Calculated properties

formula	system	method	remark	mean static electronic polarizability [Å³]
gaseous SiCl3(OAc)	name: (acetato)trichlorosilane	ωB97M-V without VV10//ωB97X-D3(BJ)	not checked against measurements	13.7
gaseous TiF4(OMe2)	name: (dimethyl ether)tetrafluorotitanium	ωB97M-V without VV10//ωB97X-D3(BJ)	not checked against measurements	9.73